Simulation summary

[r2SCAN] CrB-type CoTh (010) surface, no spin: work function = 2.7 eV
[r2SCAN] CuPtNa [Imma, orthorhombic]: bulk elastic modulus = 102 GPa
[r2SCAN] CoFe4 [I4/mmm, tetragonal]: mass density = 8.12 g/cc, formation energy ΔEcp relative to the most competing phases = -6 meV atom⁻¹, E_coh = 4.79 eV/atom, total DOS at the Fermi energy = 0.41 per eV per atom
[r2SCAN] Al7Au24La16K [Cm, monoclinic]: E_form = -0.8 eV/atom
[r2SCAN] Ge3TeO9 [P21/c, monoclinic]: magnetic moment = 0.0 Bohr magnetons per atom
[B3LYP] Bi5GaGeSi5O21 [P1]: magnetic moment = 0.0 Bohr magnetons per atom
[r2SCAN] Cd3HgO4 [Cmmm, orthorhombic]: E_form = -1.0 eV/atom
[r2SCAN] Cs2K2Ge2Ta2Si2O15 [C2, monoclinic]: cell volume per atom = 16 Å³ per atom